DFT (r2SCAN) run on N4 Nb3 in Pm-3m, no. 221 finished: spectral width of the transparent region above the lowest plasmon frequency = 0.00 eV, hyperbolic bandwidth = 0.00 eV, CIELAB chroma C*_ab = 17, lightness index L* = 78, a* = -15, CIE b* = 8
DFT (r2SCAN) run on Hf6 N15 Sc8 Zn1 in C2/m, no. 12 finished: spectral width of the transparent region above the lowest plasmon frequency = 0.67 eV, CIELAB chroma C*_ab = 59, lightness index L* = 44, a* = 59, CIE b* = -6, smallest principal plasma frequency ħω_p = 3.68 eV
r2SCAN+rVV10 run on Cu3 K2 Se3 in Cmcm, no. 63 finished: spectral width of the transparent region above the lowest plasmon frequency = 1.27 eV, hyperbolic bandwidth = 1.47 eV, CIELAB chroma C*_ab = 16, lightness index L* = 33, a* = -2, CIE b* = -16
DFT (r2SCAN) run on Ca3 Er1 O4 in Pm-3m, no. 221 finished: spectral width of the transparent region above the lowest plasmon frequency = 3.25 eV, hyperbolic bandwidth = 0.00 eV, CIELAB chroma C*_ab = 106, lightness index L* = 73, a* = 13, CIE b* = 105
DFT (r2SCAN) run on N10 Sc7 Ta1 Ti2 in P63/mmc, no. 194 finished: spectral width of the transparent region above the lowest plasmon frequency = 0.00 eV, hyperbolic bandwidth = 0.53 eV, CIELAB chroma C*_ab = 5, lightness index L* = 60, a* = -2, CIE b* = -4
r2SCAN+rVV10 run on F1 Hf1 Rb2 Te2 in P-3m1, no. 164 finished: spectral width of the transparent region above the lowest plasmon frequency = 0.00 eV, hyperbolic bandwidth = 0.83 eV, CIELAB chroma C*_ab = 12, lightness index L* = 54, a* = 5, CIE b* = 11
DFT (r2SCAN) run on Hf15 Li4 Mg1 N20 in P4/m, no. 83 finished: spectral width of the transparent region above the lowest plasmon frequency = 0.49 eV, hyperbolic bandwidth = 0.00 eV, CIELAB chroma C*_ab = 42, lightness index L* = 35, a* = 38, CIE b* = -18
DFT (r2SCAN) run on K1 O9 Sr2 Ta3 in P4/mmm, no. 123 finished: spectral width of the transparent region above the lowest plasmon frequency = 2.94 eV, hyperbolic bandwidth = 0.00 eV, CIELAB chroma C*_ab = 77, lightness index L* = 47, a* = 64, CIE b* = 43